Simulation summary

## BAs(110) [F-43m]/Si(111) [Fd-3m] interface
r2SCAN+rVV10 results
work of separation: 1.86 J/m²
interface dipole: 0.08 eV

## SrLuCuS3 in Cmcm, Mn on Cu's site, in the growth that favours it most
r2SCAN with HSE06 band edges results
remark: further charges may be stable
formation energy with Fermi level at valence band top (charge +1): -0.60 eV
formation energy with Fermi level at valence band top (charge 0): 1.55 eV

## Ba6PtAu intermetallic in P-31c, #163
r2SCAN results
field gradient Vzz (Au): 1.75 ×10²¹ V/m²
field gradient's asymmetry (Au): 0.00
quadrupole coupling size (Au): 23.1 MHz
highest NQR line (Au): 11.6 MHz

## OsSe2Cl12 in Fdd2, #43, 189Os Mössbauer spectrum
r2SCAN+rVV10 results
quadrupole coupling (Os): 23.18 mm/s
field gradient Vzz (Os): 32.5 ×10²¹ V/m²
field gradient's asymmetry (Os): 0.62

## Pt6CuZn10 intermetallic in P-31m, #162
r2SCAN results
field gradient Vzz (Pt): -12.9 ×10²¹ V/m²
field gradient's asymmetry (Pt): 0.07

## ScCo2Al intermetallic in P4/mmm, #123
r2SCAN results
remark: The state that began with all its spins parallel has moments of quite other sizes, and lies 21 meV per spin above this order in r2SCAN, which is far less than in the model. So its spins don't follow the model, and none of these values can be relied on
magnon bandwidth: 801 meV
fastest magnon speed: 190 km/s
slowest magnon speed: 120 km/s

## FeCo3 intermetallic in I4/mmm, #139
r2SCAN+SOC results
orbital moments (spins along c, Fe): 0.056 μB
orbital moments (spins along a, Fe): 0.055 μB

## CrRh intermetallic in Pmma, #51
r2SCAN results
Neel temperature: 754 K

## LuCr4Al8 intermetallic in I4/mmm, #139
r2SCAN+SOC results
magnetic anisotropy constant: -0.26 MJ/m³

## Mg2TeS in P3m1, Mn on Mg's site, site 1b at 1/3 2/3 0.44, in the growth that favours it most
r2SCAN+rVV10 with HSE06 band edges results
formation energy with Fermi level in mid gap: 0.05 eV

## cadmium palladium oxide CdPd3O4 in Pm-3n, #223
HSE06+SOC results
undoped conductivity over relaxation time (300 K): 0.0052 ×10¹⁸ per Ω m s
undoped conductivity over relaxation time (600 K): 0.28 ×10¹⁸ per Ω m s
undoped conductivity over relaxation time (900 K): 1.4 ×10¹⁸ per Ω m s

## strontium scandium ruthenium oxide SrScRuO6 in P312, #149
r2SCAN results
rms displacement at 298 K (Sr, c): 0.084 Å
rms displacement at 298 K (Sr, perpendicular to c): 0.111 Å
rms displacement at 298 K (Sc, c): 0.145 Å
rms displacement at 298 K (Sc, perpendicular to c): 0.088 Å
rms displacement at 298 K (Ru, c): 0.100 Å
rms displacement at 298 K (Ru, perpendicular to c): 0.078 Å

## Hf3Ir2Si3 in Cmcm, 193Ir Mössbauer spectrum
r2SCAN results
quadrupole splitting (Ir): -1.15 mm/s
field gradient Vzz (Ir): -6.56 ×10²¹ V/m²
field gradient's asymmetry (Ir): 0.95

## CePuPBr2 in P3m1, #156
r2SCAN+rVV10 results
unscreened plasma energy of free electrons: 1.46 eV
least unscreened plasma energy over polarisations: 0.30 eV
lowest plasmon: 11.72 eV
sunlight absorbed by an opaque piece: 71 %
daylight through a 10 nm film: 74 %
width of hyperbolic range: 0.00 eV

## ScAuGaAl intermetallic in Pmmm, #47
r2SCAN results
field gradient Vzz (Au): -5.83 ×10²¹ V/m²
field gradient's asymmetry (Au): 0.39

## Cu6AuZn12 in R-3
r2SCAN results
field gradient Vzz (Au): 2.12 ×10²¹ V/m²
field gradient's asymmetry (Au): 0.00